HSE06-D3//r2SCAN+rVV10 predicts that SiH2(NEt2)2 adsorbed on amorphous SiO2 with 4.1 Si-CH3 per nm² (coverage 0.69 per nm², intact) (remark: not checked against measurements; one small patch, and a learned potential made the glass) has an E_slab+ads − E_slab − E_ads,free of -0.85 eV.

RPBE-D3//r2SCAN+rVV10 predicts that NH3 adsorbed on clean Si(100)-(2×2), primitive cell, buckled dimers (coverage 0.85 per nm², intact) (remark: the same calculation in r2SCAN+rVV10 missed its lab check) has an E_slab+ads − E_slab − E_ads,free of -1.33 eV.

optB88-vdW//rev-vdW-DF2 gives MoO2Br adspecies on the Si termination of tetragonal MoSi2(112) (remark: the same calculation in rev-vdW-DF2 missed its lab check; the surface itself rearranges) a chemisorption or physisorption energy (negative if bound) of -4.85 eV and a formation energy (reference phases: Mo(s), HBr(g), H2O(g), H2(g)) of -3.45 eV.

rev-vdW-DF2//r2SCAN+rVV10 gives N2O(ads) on bare monoclinic-phase ZrO2(-111) (coverage 0.75 per nm², intact) an E_slab+ads − E_slab − E_ads,free of -0.41 eV.

RPBE-D3//r2SCAN+rVV10 gives acetic acid adsorbed on 4H-SiC(0001), with one OH on each top Si atom (coverage 1.02 per nm², intact) (remark: not checked against measurements; an idealized termination) an E_slab+ads − E_slab − E_ads,free of -0.49 eV.

r2SCAN+rVV10 gives H2O2(ads) on bare monoclinic-phase HfO2(-111) (coverage 0.76 per nm², intact) (remark: at best metastable, as a reacted form is lower in r2SCAN+rVV10) an E_slab+ads − E_slab − E_ads,free of -1.59 eV.

r2SCAN+rVV10//rev-vdW-DF2 predicts that Ir(111) with adsorbed CH3CN (remark: the same calculation in rev-vdW-DF2 missed its lab check) has a chemisorption or physisorption energy (negative if bound) of -1.60 eV and a formation energy referenced to gas-phase CH4, NH3 and H2 of 2.23 eV.

rev-vdW-DF2 predicts that a SiF3I surface species on C54-TiSi2(131) with Si and Ti in the outermost layer (axis lengths a < b < c) (remark: this method missed its lab check) has a chemisorption or physisorption energy (negative if bound) of -0.88 eV and a ΔEf [HF(g)/SiH4(g)/HI(g)/H2(g) reference] of -5.30 eV.

RPBE-D3//r2SCAN+rVV10 predicts that SiH2Cl2 on a Ge(100)-(2×1) slab whose dimer atoms each carry one H (coverage 0.78 per nm², intact) (remark: not checked against measurements) has an E_slab+ads − E_slab − E_ads,free of -0.27 eV.

rev-vdW-DF2 predicts that HF on unpassivated, bare Ru(10-10) (coverage 1.09 per nm², intact) (remark: the same calculation in r2SCAN+rVV10 missed its lab check) has an E_slab+ads − E_slab − E_ads,free of -0.35 eV.

r2SCAN+rVV10//rev-vdW-DF2 gives N(CH3)3 adsorbed on the Al/Rh-terminated RhAl(110) surface (remark: the same calculation in rev-vdW-DF2 missed its lab check) a chemisorption or physisorption energy (negative if bound) of -1.13 eV and a formation energy referenced to gas-phase CH4, NH3 and H2 of 1.83 eV.

RPBE-D3//r2SCAN+rVV10 predicts that N2O adsorbate on a clean bixbyite In2O3(111) slab (coverage 0.56 per nm², intact) has an E_slab+ads − E_slab − E_ads,free of -0.34 eV.